{"compound": "an isolated pair of neutral Al and Ir atoms", "system": "lowest electronic state found, spin-unrestricted", "method": "scalar-relativistic r²SCAN", "number of excess majority-spin electrons at a distance of 1.4 Å": 0.00, "number of excess majority-spin electrons at a distance of 1.5 Å": 0.00, "number of excess majority-spin electrons at a distance of 1.6 Å": 2, "number of excess majority-spin electrons at a distance of 1.8 Å": 2, "number of excess majority-spin electrons at a distance of 2 Å": 2}
{"compound": "an isolated pair of neutral B and Zn atoms", "system": "lowest electronic state found, spin-unrestricted", "method": "scalar-relativistic Hartree-Fock", "remark": "unlike r2SCAN's", "number of excess majority-spin electrons at a distance of 0.5 Å": 3}
{"compound": "isolated neutral H–Pd diatomic system", "system": "lowest electronic state found, spin-unrestricted", "method": "scalar-relativistic r²SCAN", "number of excess majority-spin electrons at a distance of 1.2 Å": 1, "number of excess majority-spin electrons at a distance of 1.3 Å": 1}
{"compound": "an isolated pair of neutral I and Cs atoms", "system": "lowest electronic state found, spin-unrestricted", "method": "scalar-relativistic r²SCAN", "number of excess majority-spin electrons at a distance of 1.6 Å": 2, "number of excess majority-spin electrons at a distance of 1.8 Å": 2, "number of excess majority-spin electrons at a distance of 2 Å": 0.00, "number of excess majority-spin electrons at a distance of 2.2 Å": 0.00, "number of excess majority-spin electrons at a distance of 2.4 Å": 0.00, "number of excess majority-spin electrons at a distance of 2.6 Å": 0.00}
{"compound": "isolated neutral Ar–As diatomic system", "system": "lowest electronic state found, spin-unrestricted", "method": "scalar-relativistic r²SCAN", "number of excess majority-spin electrons at a distance of 3 Å": 3, "number of excess majority-spin electrons at a distance of 3.25 Å": 3, "number of excess majority-spin electrons at a distance of 3.5 Å": 3}
{"compound": "an isolated pair of neutral He and Kr atoms", "system": "lowest electronic state found, spin-unrestricted", "method": "scalar-relativistic r²SCAN", "number of excess majority-spin electrons at a distance of 0.4 Å": 0.00, "number of excess majority-spin electrons at a distance of 0.45 Å": 0.00, "number of excess majority-spin electrons at a distance of 0.5 Å": 0.00, "number of excess majority-spin electrons at a distance of 0.6 Å": 0.00, "number of excess majority-spin electrons at a distance of 0.7 Å": 0.00, "number of excess majority-spin electrons at a distance of 0.8 Å": 0.00}
{"compound": "an isolated pair of neutral Be and S atoms", "system": "lowest electronic state found, spin-unrestricted", "method": "scalar-relativistic r²SCAN", "number of excess majority-spin electrons at a distance of 0.3 Å": 0.00, "number of excess majority-spin electrons at a distance of 0.35 Å": 0.00, "number of excess majority-spin electrons at a distance of 0.4 Å": 0.00, "number of excess majority-spin electrons at a distance of 0.45 Å": 0.00, "number of excess majority-spin electrons at a distance of 0.5 Å": 0.00, "number of excess majority-spin electrons at a distance of 0.6 Å": 0.00}
{"compound": "isolated neutral V–Mn diatomic system", "system": "lowest electronic state found, spin-unrestricted", "method": "scalar-relativistic CCSD(T)", "remark": "unlike r2SCAN's", "number of excess majority-spin electrons at a distance of 0.5 Å": 0.00}
{"compound": "isolated neutral Si–Cs diatomic system", "system": "lowest electronic state found, spin-unrestricted", "method": "scalar-relativistic r²SCAN", "number of excess majority-spin electrons at a distance of 0.6 Å": 3, "number of excess majority-spin electrons at a distance of 0.7 Å": 3, "number of excess majority-spin electrons at a distance of 0.8 Å": 3, "number of excess majority-spin electrons at a distance of 0.9 Å": 3, "number of excess majority-spin electrons at a distance of 1 Å": 3, "number of excess majority-spin electrons at a distance of 1.1 Å": 3}
{"compound": "isolated neutral Br–Zr diatomic system", "system": "lowest electronic state found, spin-unrestricted", "method": "scalar-relativistic r²SCAN", "number of excess majority-spin electrons at a distance of 1.3 Å": 3, "number of excess majority-spin electrons at a distance of 1.4 Å": 3}
{"compound": "an isolated pair of neutral Cd and Lu atoms", "system": "lowest electronic state found, spin-unrestricted", "method": "scalar-relativistic r²SCAN", "number of excess majority-spin electrons at a distance of 0.4 Å": 3, "number of excess majority-spin electrons at a distance of 0.45 Å": 5, "number of excess majority-spin electrons at a distance of 0.5 Å": 5, "number of excess majority-spin electrons at a distance of 0.6 Å": 5, "number of excess majority-spin electrons at a distance of 0.7 Å": 3, "number of excess majority-spin electrons at a distance of 0.8 Å": 3}
{"compound": "isolated neutral Ni–Pt diatomic system", "system": "lowest electronic state found, spin-unrestricted", "method": "scalar-relativistic PBE0", "remark": "unlike r2SCAN's", "number of excess majority-spin electrons at a distance of 1.1 Å": 0.00}
{"compound": "an isolated pair of neutral S atoms", "system": "lowest electronic state found, spin-unrestricted", "method": "scalar-relativistic r²SCAN", "number of excess majority-spin electrons at a distance of 1.5 Å": 2, "number of excess majority-spin electrons at a distance of 1.6 Å": 2, "number of excess majority-spin electrons at a distance of 1.8 Å": 2}
{"compound": "isolated neutral Xe–Os diatomic system", "system": "lowest electronic state found, spin-unrestricted", "method": "scalar-relativistic r²SCAN", "number of excess majority-spin electrons at a distance of 0.4 Å": 0.00, "number of excess majority-spin electrons at a distance of 0.45 Å": 0.00, "number of excess majority-spin electrons at a distance of 0.5 Å": 0.00, "number of excess majority-spin electrons at a distance of 0.6 Å": 2, "number of excess majority-spin electrons at a distance of 0.7 Å": 0.00, "number of excess majority-spin electrons at a distance of 0.8 Å": 0.00}
{"compound": "an isolated pair of neutral F and Mg atoms", "system": "lowest electronic state found, spin-unrestricted", "method": "scalar-relativistic CCSD(T)", "remark": "unlike r2SCAN's", "number of excess majority-spin electrons at a distance of 0.1 Å": 1, "number of excess majority-spin electrons at a distance of 0.3 Å": 1, "number of excess majority-spin electrons at a distance of 0.35 Å": 1, "number of excess majority-spin electrons at a distance of 0.4 Å": 1}
{"compound": "isolated neutral He–Pb diatomic system", "system": "lowest electronic state found, spin-unrestricted", "method": "scalar-relativistic r²SCAN", "number of excess majority-spin electrons at a distance of 2.4 Å": 2, "number of excess majority-spin electrons at a distance of 2.6 Å": 2}